Formula	System	Functional	Remark	Lower limit of log10 of the uptake rate on Mo(110) over that on dried SiO2 (400 °C)	Lower limit of log10 of the uptake rate on Mo(110) over that on dried SiO2 (550 °C)	Upper limit of log10 of the uptake rate on Mo(110) over that on dried SiO2 (400 °C)	Upper limit of log10 of the uptake rate on Mo(110) over that on dried SiO2 (550 °C)
bare Mo(110) versus dried amorphous SiO2, with strained, exposed Si and 1.4 free OH per nm²	initial uptake of MoCl5 after the inhibitor (dimethylamino)trimethylsilane (100 Pa; a full layer wherever it stays), precursor supplied at 10 Pa	transition-state theory on r²SCAN+rVV10 (no better than guessing on published processes)	this method missed its lab check on sticking probabilities; first steps on ideal surfaces, not a film's selectivity; one patch of a glass that a learned potential made; the limits are for a further step that takes 1 s or no time; the slab has a lower form; this approach missed its lab check on selectivity; uptake on Mo(110) may be too high	6.6	6.2	8.5	10.1